Simulation summary

Formula; Space group; Case; Functional; Result
Sn₂Ge₁₁Si₃; Pm; -; vdW-DF3-opt2; heat of formation 0.05 eV atom⁻¹
HfTa₂Nb₂(10-11); R-3m; d_slab = 11.7 Å; PET-MAD-S 1.6 (machine-learned potential); specific surface energy 2.63 J m-2
A15 Ti₃Au; -; Cr replacing Ti, on 1 of 24 sublattice sites; r2SCAN+rVV10; "spin polarisation near the Fermi level -1.03 %; maximum local spin moment 2.930 Bohr magnetons"
RhIn₂; P4/mmm; Ru replacing Rh, on 1 of 8 sublattice sites; PBEsol; density of states within about 0.4 eV of the Fermi energy 0.481 states/eV per atom